formula & symmetry & case & method & remark & computed gap between the highest occupied and lowest unoccupied levels [eV] \\
\hline
ordered Cs$_{0.6}$Li$_{0.4}$Br & Cm & S dopant on a Br site (3-fold site), 1 in 15 & GW (G₀W₀@r²SCAN) & - & 3.080 \\
W4MoS10 & R3m & neutral W vacancy (site 4 of 4), 45-atom cell & r²SCAN+D3(BJ)-ATM & - & 0.140 \\
InAgSe$_2$ & R$\bar{3}$m & Ca dopant on an In site, 25% Ca & optB88-vdW & - & 0.000 \\
Al$_5$GaAs$_3$Sb$_3$ & P3m1 & S dopant on an As site (next to 1 Al and 3 Ga), 1 in 12 & r2SCAN & doubtful: the moment doesn't fit the electron count, so bands are partly filled on this k-mesh & 0.000 \\